First-principles data

InGa₅ScSb₇ (R3m, no. 160) / PET-MAD-S 1.6 (machine-learned potential) / atomic volume: 31 A^3/atom
ScBiS₂ (C2/c, no. 15), -0.8% uniaxial strain along [010] / GGA-PBEsol (remark: without LO-TO splitting) / highest optical phonon frequency at Γ: 361 cm-1
ordered In₀.₅Ga₀.₅As (R-3m, no. 166) / GGA-PBEsol / DOS near E_F (about ±0.4 eV): 0.088 states/eV per atom / maximum zone-centre vibrational frequency of the computational cell: 256.6 cm-1
InAl4P4Sb (R3m), -3% uniaxial strain along [11-20] / GAM / atomic volume: 23 A^3/atom
Zn2Y (Fd-3m) / HISS+SOC / calculated band gap: 0.0 eV
K₂Pb₂S₃ (C2/m, no. 12) / r2SCAN+rVV10 / formation enthalpy: -1.0 eV per atom
KGaO2 (P63/mmc) / r2SCAN meta-GGA (remark: without LO-TO splitting) / highest optical phonon frequency at Γ: 604 cm-1
HfTiSi (Fmmm, no. 69) / r2SCAN+SOC / atomic volume: 17 A^3/atom